Calculated properties

Compound  Space group  System  Method  Theoretical energy gap [eV]
In3AlP2As2  #38  +1.5% uniaxial strain along [001]  optPBE-vdW  0.18
Hf4Nb4Ni3Pd  I4mm  -  WC  0.00